| crystal | system | method | remark | result |
|---|---|---|---|---|
| polar orthorhombic (Pca21) ZrO2 with Gd on 6.25% of the cation sites and compensating vacancies on 1.56% of the O sites | single-domain (001) epitaxial film at +2% in-plane biaxial strain, single Zr30Gd2O63 SQS, 1 ∥ long axis, 3 ∥ polarization defined relative to the fluorite phase | r2SCAN+rVV10 | not checked against measurements | elastic constant C11 259 GPa; elastic constant C22 348 GPa; elastic constant C33 345 GPa; elastic constant C23 112 GPa; elastic constant C13 83 GPa; elastic constant C12 82 GPa |
| wurtzite ZnO alloyed with Li and Sc at 4.17% and 4.17% of the cation sites, respectively | 0 GPa, Zn44Li2Sc2O48 quasirandom supercell, single configuration, one polar domain | DFT (PBEsol) | not checked against measurements | elastic constant C11 192 GPa; elastic constant C12 117 GPa; elastic constant C13 104 GPa; elastic constant C33 196 GPa; elastic constant C44 35 GPa |
| polar orthorhombic (Pca21) HfO2 with Sc on 6.25% of the cation sites and compensating vacancies on 1.56% of the O sites | (001) film at -1% biaxial strain, one quasi-random Hf30Sc2O63 cell, single domain, axis 1 the long one and 3 along the polarization as counted from fluorite | r2SCAN+rVV10 | not checked against measurements | elastic constant C11 433 GPa; elastic constant C22 413 GPa; elastic constant C33 422 GPa; elastic constant C23 144 GPa; elastic constant C13 134 GPa; elastic constant C12 181 GPa |
| wurtzite AlN alloyed with Zn and Ge at 25% and 25% of the cation sites, respectively | 0 GPa, Al24Zn12Ge12N48 quasirandom supercell, single configuration, one polar domain | HSE06 hybrid DFT | not checked against measurements | elastic constant C11 353 GPa; elastic constant C12 128 GPa; elastic constant C13 99 GPa; elastic constant C33 375 GPa; elastic constant C44 100 GPa |
| lutetium-doped wurtzite GaN (16.7% of cation sites) | (0001) thin film under +2% biaxial strain, one quasirandom Ga40Lu8N48 supercell, monodomain state | r2SCAN meta-GGA | not checked against measurements | elastic constant C11 275 GPa; elastic constant C12 110 GPa; elastic constant C13 103 GPa; elastic constant C33 260 GPa; elastic constant C44 88 GPa |
| wurtzite AlN with Zn on 25% of the cation sites and V on 12.5% of the cation sites | stress-free, one quasi-random Al30Zn12V6N48 cell, single domain | HSE06 hybrid DFT | not checked against measurements | elastic constant C11 327 GPa; elastic constant C12 131 GPa; elastic constant C13 110 GPa; elastic constant C33 301 GPa; elastic constant C44 90 GPa |
| wurtzite Al0.75Sc0.25N alloyed with Mg and Si at 2.08% and 2.08% of the cation sites, respectively | 0 GPa, Al34Sc12SiMgN48 quasirandom supercell, single configuration, one polar domain | r2SCAN+rVV10 | not checked against measurements | elastic constant C11 329 GPa; elastic constant C12 147 GPa; elastic constant C13 128 GPa; elastic constant C33 252 GPa; elastic constant C44 104 GPa |
| wurtzite Al0.67Sc0.33N with Y on 8.33% of the cation sites | (0001) film at +2% biaxial strain, one quasi-random Al28Sc16Y4N48 cell, single domain | r2SCAN+rVV10 | not checked against measurements | elastic constant C11 266 GPa; elastic constant C12 141 GPa; elastic constant C13 130 GPa; elastic constant C33 155 GPa; elastic constant C44 111 GPa |
| polar orthorhombic (Pca21) ZrO2 with Er on 18.8% of the cation sites and compensating vacancies on 4.69% of the O sites | 0 GPa, Zr26Er6O61 quasirandom supercell, single configuration, single domain, 1-axis on the long axis, 3-axis on the polarization vector as defined from cubic fluorite | r2SCAN+rVV10 | not checked against measurements; the polar phase is strongly distorted; a more distorted form of the stress-free polar phase is lower | elastic constant C11 304 GPa; elastic constant C22 382 GPa; elastic constant C33 386 GPa; elastic constant C23 132 GPa; elastic constant C13 102 GPa; elastic constant C12 125 GPa |
| wurtzite AlN alloyed with Sr and Hf at 25% and 25% of the cation sites, respectively | 0 GPa, Al24Sr12Hf12N48 quasirandom supercell, single configuration, one polar domain | r2SCAN meta-GGA | not checked against measurements | elastic constant C11 209 GPa; elastic constant C12 112 GPa; elastic constant C13 99 GPa; elastic constant C33 162 GPa; elastic constant C44 66 GPa |
| orthorhombic Pca2_1 ZrO2 with Al and Ge on 6.25% and 3.12% of the cation sites and compensating V_O on 1.56% of the O sites | 0 GPa, Zr29Al2GeO63 quasirandom supercell, single configuration, single domain, 1-axis on the long axis, 3-axis on the polarization vector as defined from cubic fluorite | HSE06 hybrid DFT | not checked against measurements; the polar phase is strongly distorted | elastic constant C11 267 GPa; elastic constant C22 392 GPa; elastic constant C33 398 GPa; elastic constant C23 137 GPa; elastic constant C13 80 GPa; elastic constant C12 112 GPa |
| wurtzite ZnO with Mg on 66.7% of the cation sites | (0001) film at +2% biaxial strain, one quasi-random Mg32Zn16O48 cell, single domain | r2SCAN meta-GGA | not checked against measurements | elastic constant C11 197 GPa; elastic constant C12 105 GPa; elastic constant C13 103 GPa; elastic constant C33 105 GPa; elastic constant C44 60 GPa |
| wurtzite AlN with Ca on 18.8% of the cation sites and compensating vacancies on 6.25% of the N sites | stress-free, one quasi-random Al39Ca9N45 cell, single domain | DFT-LDA | not checked against measurements | elastic constant C11 270 GPa; elastic constant C12 130 GPa; elastic constant C13 98 GPa; elastic constant C33 200 GPa; elastic constant C44 86 GPa |
| polar orthorhombic (Pca21) ZrO2 with Ti on 12.5% of the cation sites | stress-free, one quasi-random Zr28Ti4O64 cell, single domain, axis 1 the long one and 3 along the polarization as counted from fluorite | HSE06 hybrid DFT | not checked against measurements | elastic constant C11 175 GPa; elastic constant C22 359 GPa; elastic constant C33 359 GPa; elastic constant C23 104 GPa; elastic constant C13 25 GPa; elastic constant C12 59 GPa |
| orthorhombic Pca2_1 ZrO2 with La and Ti on 6.25% and 3.12% of the cation sites and compensating V_O on 1.56% of the O sites | 0 GPa, Zr29La2TiO63 quasirandom supercell, single configuration, single domain, 1-axis on the long axis, 3-axis on the polarization vector as defined from cubic fluorite | r2SCAN+rVV10 | not checked against measurements | elastic constant C11 313 GPa; elastic constant C22 351 GPa; elastic constant C33 344 GPa; elastic constant C23 114 GPa; elastic constant C13 95 GPa; elastic constant C12 121 GPa |
| yttrium-doped wurtzite Al0.75Sc0.25N (16.7% of cation sites) | (0001) thin film under -2% biaxial strain, one quasirandom Al28Sc12Y8N48 supercell, monodomain state | DFT-LDA | not checked against measurements | elastic constant C11 268 GPa; elastic constant C12 157 GPa; elastic constant C13 138 GPa; elastic constant C33 212 GPa; elastic constant C44 73 GPa |
| polar orthorhombic (Pca21) Hf0.5Zr0.5O2 with Tm on 18.8% of the cation sites and compensating vacancies on 4.69% of the O sites | 0 GPa, Hf13Zr13Tm6O61 quasirandom supercell, single configuration, single domain, 1-axis on the long axis, 3-axis on the polarization vector as defined from cubic fluorite | r2SCAN meta-GGA | not checked against measurements; the polar phase is strongly distorted | elastic constant C11 345 GPa; elastic constant C22 383 GPa; elastic constant C33 384 GPa; elastic constant C23 132 GPa; elastic constant C13 113 GPa; elastic constant C12 132 GPa |
| tin-doped HfO2 in the polar Pca2_1 phase, Sn on 6.25% of cation sites | single-domain (111) epitaxial film at 0% in-plane biaxial strain, single Hf30Sn2O64 SQS, 1 ∥ long axis, 3 ∥ polarization defined relative to the fluorite phase | DFT-LDA | not checked against measurements | elastic constant C11 412 GPa; elastic constant C22 414 GPa; elastic constant C33 398 GPa; elastic constant C23 138 GPa; elastic constant C13 125 GPa; elastic constant C12 166 GPa |
| wurtzite AlN with Mg on 16.7% of the cation sites and Si on 16.7% of the cation sites | (0001) film at +1% biaxial strain, one quasi-random Al32Mg8Si8N48 cell, single domain | DFT-LDA | not checked against measurements | elastic constant C11 348 GPa; elastic constant C12 123 GPa; elastic constant C13 109 GPa; elastic constant C33 308 GPa; elastic constant C44 111 GPa |
| polar orthorhombic Pca2_1 phase of ZrO2 with 12.5% of its cations replaced by La clustered on neighbouring sites and 3.12% of its O sites vacant for charge compensation | zero stress, Zr28La4O62 supercell, single domain, axis 1 ∥ long axis, axis 3 ∥ P (fluorite reference) | DFT (PBEsol) | not checked against measurements; the polar phase is strongly distorted | elastic constant C11 285 GPa; elastic constant C22 355 GPa; elastic constant C33 356 GPa; elastic constant C23 131 GPa; elastic constant C13 99 GPa; elastic constant C12 120 GPa |
| wurtzite GaN doped with 41.7% Sc on the cation sites, with the dopants aligned in continuous columns along the c axis | unstrained single-domain Ga28Sc20N48 supercell | r2SCAN meta-GGA | not checked against measurements | elastic constant C11 276 GPa; elastic constant C12 142 GPa; elastic constant C13 123 GPa; elastic constant C33 217 GPa; elastic constant C44 79 GPa |
| wurtzite AlN with In on 4.17% of the cation sites and La on 4.17% of the cation sites | stress-free, one quasi-random Al44In2La2N48 cell, single domain | DFT-LDA | not checked against measurements | elastic constant C11 348 GPa; elastic constant C12 140 GPa; elastic constant C13 114 GPa; elastic constant C33 344 GPa; elastic constant C44 98 GPa |
| wurtzite Ga0.75Sc0.25N with B on 2.08% of the cation sites | stress-free, one quasi-random Ga35Sc12BN48 cell, single domain | DFT-LDA | not checked against measurements | elastic constant C11 306 GPa; elastic constant C12 149 GPa; elastic constant C13 127 GPa; elastic constant C33 269 GPa; elastic constant C44 81 GPa |
| scandium-doped wurtzite GaN (8.33% of cation sites) | (0001) thin film under -3% biaxial strain, one quasirandom Ga44Sc4N48 supercell, monodomain state | DFT-LDA | not checked against measurements | elastic constant C11 382 GPa; elastic constant C12 181 GPa; elastic constant C13 128 GPa; elastic constant C33 429 GPa; elastic constant C44 79 GPa |